With r2SCAN+U, we obtain for terbium ferroborate (R32, rhombohedral) a ΔE for O₂ release of 4.59 eV per molecule and a mass loss as O₂ in the first decomposition step of 2.8 %.
Calculations on Tl₂CdO₄ (Fd3̄m, cubic) with DFT-r2SCAN (remark: the crystal is unstable) yield a ΔE for O₂ release of 1.75 eV per molecule.
With vdW-DF3-opt2, we obtain for copper(II) metasilicate (Pmma, orthorhombic) (remark: the crystal is unstable) a ΔE for O₂ release of 1.11 eV per molecule.
Calculations on AgO (P21/c) with DFT-r2SCAN yield a ΔE for O₂ release of 0.30 eV per molecule and a mass loss as O₂ in the first decomposition step of 6.5 %.
Calculations on Cs2CrO4 (C2/m) with DFT-r2SCAN (remark: the crystal is unstable) yield a ΔE for O₂ release of 5.29 eV per molecule.
With DFT-r2SCAN, we obtain for Ba2ScPuO6 (Fm-3m) a ΔE for O₂ release of 6.13 eV per molecule and a mass loss as O₂ in the first decomposition step of 1.2 %.
With r2SCAN+U, we obtain for LaNiO3 (R-3c) (species: O2, start: crystal) a ΔE for O₂ release of 1.99 eV per molecule and a mass loss as O₂ in the first decomposition step of 3.3 %.
With DFT-r2SCAN, we obtain for Sr₄Fe₄O₁₁ (Cmmm, orthorhombic) (species: O2, floor: O2 1.5) a ΔE for O₂ release of 3.25 eV per molecule and a mass loss as O₂ in the first decomposition step of 2.1 %.
With DFT-r2SCAN, we obtain for RhO2 (P42/mnm) a ΔE for O₂ release of 2.53 eV per molecule and a mass loss as O₂ in the first decomposition step of 5.9 %.
Calculations on LiAgO₂ (C2/m, monoclinic) with DFT-r2SCAN (remark: the crystal is unstable) yield a ΔE for O₂ release of -0.92 eV per molecule.
With DFT-r2SCAN, we obtain for cupric sulfate (P2₁/m, monoclinic) a ΔE for O₂ release of 3.34 eV per molecule and a mass loss as O₂ in the first decomposition step of 40.1 %.
Calculations on Fr₃MnO₄ (P2₁/m, monoclinic) with r2SCAN+U yield a ΔE for O₂ release of 5.86 eV per molecule and a mass loss as O₂ in the first decomposition step of 2.0 %.